Simulation summary

We ran HSE on CsC [P6̄2m] and found that its calculated electronic band gap is 4.11 eV. When Ni₃Pt₃Co₃W₂Mn [P1̄] is calculated with PBEsol+DMFT, the calculated electronic band gap is 0.00 eV. We ran r2SCANh on AlGaBaSe₄ [P4/nbm] (+1.5% biaxial strain in the (001) plane) and found that its calculated electronic band gap is 3.01 eV. We ran HSE on L12 Co₃Ta [Pm3̄m] (-0.75% biaxial strain in the (001) plane) and found that its calculated electronic band gap is 0.00 eV. We ran HSE on Zn₃BeSTe₃ [R3m] and found that its calculated electronic band gap is 2.11 eV. When RhNb [P2/m] is calculated with HSE, the calculated electronic band gap is 0.00 eV. Experiment gives RhNb (phase not stated) a band gap of 0 eV (a metal, no gap). We ran DFT-LDA on MgAg2Cu [I4/mmm] (-1.2% biaxial strain in the (110) plane) and found that its calculated electronic band gap is 0.00 eV. When SnZnZr₄C₂ [P6̄m2] is calculated with GGA-PBEsol, the calculated electronic band gap is 0.00 eV.